Computed values

## (101) surface of α-cristobalite SiO₂ with a single-silanol density of 4.9 nm⁻², C atom (in C5H14OSbSeSi; bonded to 2 H, O and C) of the adsorbed product of the step O-Sb(OEt)2* + Se(SiMe3)2 → O-Sb(OEt)(Se(SiMe3))* + SiMe3(OEt) (earlier: Sb(OEt)3 binds at O-H and loses OEt as EtOH), at a coverage of 0.61/nm²
HSE06 ΔSCF on r²SCAN+rVV10 geometries results
remark: not checked against measurements; the product may have lower forms; less sure, as electrons probably drifted into a level that the hole pulls down
core-level C 1s binding-energy shift (relative to C bonded to 2 H, O and C in gaseous Sb(OEt)3): 0.13 eV